DFT results

Crystal, Space group, System, Method, WF [eV]
V9W, P21/m, "(010) surface, 6.3 Å film", r2SCAN+SOC, 4.9